Q: What does r2SCAN meta-GGA give for hexagonal AgAuAl (P-6m2)?
A: The field gradient Vzz (Au) is 4.24 ×10²¹ V/m², the field gradient's asymmetry (Au) is 0.00, the quadrupole coupling size (Au) is 56.1 MHz and the highest NQR line (Au) is 28.0 MHz.

Task: estimate the r2SCAN meta-GGA result for tetragonal CaTiNbIr2 (I-4m2).
Answer: field gradient Vzz (Ir) -25.5 ×10²¹ V/m², field gradient's asymmetry (Ir) 0.13, quadrupole coupling size (Ir) 504 MHz and highest NQR line (Ir) 253 MHz

Task: estimate the r2SCAN meta-GGA result for monoclinic Sr6Au2N (P21/c).
Answer: field gradient Vzz (Au) 12.5 ×10²¹ V/m², field gradient's asymmetry (Au) 0.32, quadrupole coupling size (Au) 166 MHz and highest NQR line (Au) 84.3 MHz

Q: What does r2SCAN meta-GGA give for orthorhombic Pt2ZnIn2 (Immm)?
A: The field gradient Vzz (Pt) is -20.2 ×10²¹ V/m² and the field gradient's asymmetry (Pt) is 0.16.

Task: estimate the r2SCAN meta-GGA result for monoclinic Mg3Ir2Ga7 (C2/c).
Answer: field gradient Vzz (Ir) -4.75 ×10²¹ V/m², field gradient's asymmetry (Ir) 0.64, quadrupole coupling size (Ir) 93.8 MHz and highest NQR line (Ir) 50.0 MHz

Task: estimate the r2SCAN+rVV10 result for orthorhombic CsAuTe (Pmma).
Answer: field gradient Vzz (Au) -44.7 ×10²¹ V/m² and field gradient's asymmetry (Au) 0.31

Q: What does r2SCAN meta-GGA give for rhombohedral Mg4AuSn (R-3m)?
A: The field gradient Vzz (Au) is -4.41 ×10²¹ V/m², the field gradient's asymmetry (Au) is 0.00, the quadrupole coupling size (Au) is 58.3 MHz and the highest NQR line (Au) is 29.1 MHz.

Task: estimate the r2SCAN meta-GGA result for tetragonal Hf4PtAg (P4/mmm).
Answer: field gradient Vzz (Pt) -22.2 ×10²¹ V/m² and field gradient's asymmetry (Pt) 0.00